Q: What does r2SCAN meta-GGA give for SrFe2OS2 [Pmmn]?
A: The pressure coefficient of the band gap dE_g/dP is -22.2 meV/GPa, the calculated band gap volume deformation potential is 1.34 eV, the calculated hydrostatic deformation potential of the lowest direct gap (dE/d ln V) is 1.30 eV, the logarithmic derivative of the magnetic moment with respect to volume is 0.27 and the bulk modulus is 60.2 GPa.

Q: What does r2SCAN+rVV10 give for (NF4)(BF4) [Pbcm]?
A: The pressure coefficient of the band gap dE_g/dP is 104 meV/GPa, the calculated band gap volume deformation potential is -1.92 eV, the calculated hydrostatic deformation potential of the lowest direct gap (dE/d ln V) is -2.42 eV and the bulk modulus is 18.5 GPa.